Mn₄Fe₈Co₃Ni (#107); r²SCAN; mass per unit volume: 7.757 g cm⁻³; avg. NN distance rNN: 2.462 Å; a: 5.664 Å; lattice parameter c: 12.04 Å; average bond length from Co to its 8 closest atoms: 2.465 Å; average bond length from Ni to its 8 closest atoms: 2.479 Å
Cd₂SeS (#115); GGA-PBE; cell volume per atom: 27.7 Å³ per atom
SrPd₂BiP (#107), (110) surface, 4.4 Å thick; r²SCAN+rVV10 (remark: doubtful: it includes the strain energy of another functional's geometry); specific surface energy: 0.77 J/m²
TiVW₂O₁₀ (#25); GGA-PBEsol (remark: doubtful); DOS near EF (about ±0.4 eV): 0.225 states/eV per atom; near-EF spin polarization: 48.46 %